Simulation summary

Formula; Space group; Theory; Calculated least direct gap [eV]
Fe2O(PO4); C2/c; r2SCAN+U; 0.60